Computed values

Within r2SCAN+rVV10, a vacancy of Ga paired with O in place of N at the 180° domain wall on (10-10) in wurtzite GaN (the zigzag inversion boundary IDB*, charge -2, defect at (0.333, 0.667, 0) and (-0.333, 0.333, 0) of the non-polar parent's cell, one defect per 99 Å² of wall) is found to have a shortest bond length of O at its most favourable position at the domain wall of 1.87 Å, a Bader charge of O at its most stable site at the domain wall of -1.34 e, a smallest O bond length, lower-energy domain of 1.88 Å and a Bader charge of O in its preferred domain of -1.33 e. Within r2SCAN+rVV10, O in place of N at the 180° domain wall on (21-30) in wurtzite AlN (an IDB* with a kink every 2½ cells, whose step moves those kinks, at +4% biaxial strain across the polar axis, charge +1, one defect per 83 Å² of wall) is found to have a shortest bond length of O at its most favourable position at the domain wall of 1.98 Å, a Bader charge of O at its most stable site at the domain wall of -1.79 e, a smallest O bond length, lower-energy domain of 1.95 Å and a Bader charge of O in its preferred domain of -1.79 e.